Crystal & Symmetry & Method & Result \\
\hline
VMnK2O5 & Ima2 & r2SCAN+U & volume 15 Å³ per atom \\
LiAu3 & Pm-3m & DFT (r2SCAN) & net moment 0.0 μB per atom \\